Formula	Case	Method	Remark	Result
low-density a-InGaZnO<sub>4</sub> model with ρ = 5.53 g·cm⁻³	O atom (bonded to 3 In and 1 Zn; 2.65 Å from the defect) at interstitial H (charge -1; as H on metal; nearest metals In at 2.0 Å, In at 2.0 Å, Zn at 2.4 Å, Zn at 2.9 Å and In at 3.1 Å)	r2SCAN	such values missed their lab check; a learned potential made the glass; usually not the lowest form at this charge	oxygen-17 quadrupolar coupling C_Q 1.97 MHz; electric field gradient asymmetry parameter 0.88
amorphous In-Ga-Zn oxide (In:Ga:Zn = 2:1:1)	O atom (bonded to 2 In and 1 Ga; 3.40 Å from the defect) at an O vacancy holding one H (charge +1; as H on metal; the missing O was bonded to 2 In and 1 Ga; nearest metals In at 2.1 Å, In at 2.1 Å, Ga at 2.8 Å, Zn at 3.7 Å and Ga at 3.9 Å)	LAK on r²SCAN geometries	such values missed their lab check; a learned potential made the glass; includes a lasting rearrangement of the glass	oxygen-17 quadrupolar coupling C_Q 4.35 MHz
a-GaZnO (Ga:Zn = 5:1)	O atom (bonded to 3 Ga; 2.41 Å from the defect) at an O vacancy holding one H (charge -1; as H on metal; the missing O was bonded to 3 Ga; nearest metals Ga at 1.6 Å, Ga at 1.8 Å, Ga at 2.1 Å, Ga at 3.4 Å and Ga at 3.4 Å)	r2SCAN	such values missed their lab check; a learned potential made the glass; metals trap two of the electrons, and in HSE06 such forms are almost never as stable as charge +1	oxygen-17 quadrupolar coupling C_Q 4.19 MHz; electric field gradient asymmetry parameter 0.63
non-crystalline In–Ga–Zn oxide with [In]:[Ga]:[Zn] = 1:3:2	O atom (bonded to 1 In, 1 Ga and 1 Zn; to 2 In, 1 Ga and 1 Zn without the defect; 1.43 Å from the defect) at interstitial H (charge -1; as a hydroxyl; nearest metals Ga at 2.4 Å, Ga at 2.4 Å, In at 2.6 Å, In at 2.6 Å and Ga at 3.0 Å)	LAK on r²SCAN geometries	such values missed their lab check; a learned potential made the glass; it may ionize in a larger cell; metals trap two of the electrons, and in HSE06 such forms are almost never as stable as charge +1	oxygen-17 quadrupolar coupling C_Q -1.76 MHz
amorphous In-Ga-Zn oxide (In:Ga:Zn = 4:2:3)	O atom (bonded to 2 In, 1 Ga and 1 Zn at 1.97 to 2.20 Å), defect-free, quenched sample 6	r²SCAN with semicore states	such values missed their lab check; a learned potential made the glass	oxygen-17 quadrupolar coupling C_Q -2.33 MHz
amorphous In-Ga-Zn oxide (In:Ga:Zn = 1:1:2)	O atom (bonded to 2 Ga and 2 Zn at 1.94 to 2.09 Å), defect-free, quenched sample 6	LAK on r²SCAN geometries	such values missed their lab check; a learned potential made the glass	oxygen-17 quadrupolar coupling C_Q -1.54 MHz
non-crystalline In–Ga–Zn oxide with [In]:[Ga]:[Zn] = 1:2:1	O atom (bonded to 3 In and 1 Zn at 2.05 to 2.26 Å), defect-free, quenched sample 3	r2SCAN	such values missed their lab check; a learned potential made the glass	oxygen-17 quadrupolar coupling C_Q -2.71 MHz; electric field gradient asymmetry parameter 0.48
a-InZnO (In:Zn = 1:5)	O atom (bonded to 2 In and 2 Zn at 2.05 to 2.26 Å), defect-free, quenched sample 2	HSE06 on r²SCAN geometries	such values missed their lab check; a learned potential made the glass	oxygen-17 quadrupolar coupling C_Q 3.12 MHz
amorphous Ga2O3	O atom (bonded to 3 Ga; 3.35 Å from the defect) at interstitial H (charge +1; as a hydroxyl; nearest metals Ga at 2.3 Å, Ga at 2.4 Å, Ga at 2.5 Å, Ga at 2.7 Å and Ga at 3.1 Å)	HSE06 on r²SCAN geometries	such values missed their lab check; a learned potential made the glass	oxygen-17 quadrupolar coupling C_Q 5.72 MHz
amorphous In-Ga-Zn oxide (In:Ga:Zn = 4:1:1)	O atom (bonded to 2 In and 2 Ga; 3.29 Å from the defect) at interstitial H (charge -1; as H on metal; nearest metals In at 1.8 Å, In at 2.1 Å, Zn at 2.2 Å, Zn at 2.8 Å and Ga at 3.0 Å)	HSE06 on r²SCAN geometries	such values missed their lab check; a learned potential made the glass; the structure isn't a minimum in HSE06; usually not the lowest form at this charge	oxygen-17 quadrupolar coupling C_Q -2.68 MHz
amorphous In-Ga oxide (In:Ga = 1:1)	O atom (bonded to 2 In and 2 Ga; 3.35 Å from the defect) at interstitial H (charge -1; as a hydroxyl; nearest metals Ga at 2.6 Å, In at 2.6 Å, In at 2.6 Å, In at 2.7 Å and In at 3.2 Å)	LAK on r²SCAN geometries	such values missed their lab check; a learned potential made the glass; it may ionize in a larger cell; metals trap two of the electrons, and in HSE06 such forms are almost never as stable as charge +1	oxygen-17 quadrupolar coupling C_Q -2.40 MHz
a-InGaO (In:Ga = 2:1)	O atom (bonded to 3 In and 1 Ga at 1.94 to 2.44 Å), defect-free, quenched sample 2	r2SCAN	such values missed their lab check; a learned potential made the glass	oxygen-17 quadrupolar coupling C_Q 3.56 MHz; electric field gradient asymmetry parameter 0.68
a-GaZnO (Ga:Zn = 1:5)	O atom (bonded to 4 Zn; 2.91 Å from the defect) at an O vacancy holding one H (charge +1; as H on metal; the missing O was bonded to 4 Zn; nearest metals Zn at 1.8 Å, Zn at 1.9 Å, Zn at 1.9 Å, Zn at 2.7 Å and Ga at 3.8 Å)	HSE06 on r²SCAN geometries	such values missed their lab check; a learned potential made the glass	oxygen-17 quadrupolar coupling C_Q -2.06 MHz
amorphous In-Ga-Zn oxide (In:Ga:Zn = 3:1:2)	O atom (bonded to 3 In and 1 Ga; 2.75 Å from the defect) at an O vacancy (charge 0; the missing O was bonded to 3 In; nearest metals In at 1.8 Å, In at 1.8 Å, In at 2.1 Å, Ga at 3.6 Å and Zn at 3.7 Å)	LAK on r²SCAN geometries	such values missed their lab check; a learned potential made the glass	oxygen-17 quadrupolar coupling C_Q -2.69 MHz
amorphous In-Ga oxide (In:Ga = 3:1)	O atom (bonded to 4 In; 3.27 Å from the defect) at interstitial H (charge +1; as a hydroxyl; nearest metals Ga at 2.3 Å, In at 2.6 Å, In at 2.8 Å, In at 3.0 Å and In at 3.0 Å)	LAK on r²SCAN geometries	such values missed their lab check; a learned potential made the glass	oxygen-17 quadrupolar coupling C_Q 0.67 MHz
non-crystalline In–Ga–Zn oxide with [In]:[Ga]:[Zn] = 2:3:1	O atom (bonded to 1 In, 1 Ga and 1 Zn; 3.05 Å from the defect) at an O vacancy (charge +2; the missing O was bonded to 2 In, 1 Ga and 1 Zn; nearest metals Ga at 1.7 Å, Zn at 2.1 Å, In at 2.4 Å, In at 2.5 Å and In at 3.5 Å)	LAK on r²SCAN geometries	such values missed their lab check; a learned potential made the glass; includes a lasting rearrangement of the glass	oxygen-17 quadrupolar coupling C_Q 4.66 MHz